Simulation summary

Formula, Space group, Functional, Density [g/cm³], Energy above competing phases [meV/atom], Cohesive energy [eV/atom]
Cs3Eu4AgMo8O32, C2, r2SCAN meta-GGA, 5.03, 15, 5.52